Computed values

With r2SCAN, we obtain for Cu substituting for Si at the Σ5 (310)[001] symmetric tilt grain boundary in fluorite CoSi2 (substituting for Si 1.2 Å from the boundary plane, one solute atom per 0.89 nm²) (remark: not checked against measurements) a solute segregation energy, referenced to a substitutional site in bulk CoSi2 (negative values favour segregation) of -0.84 eV.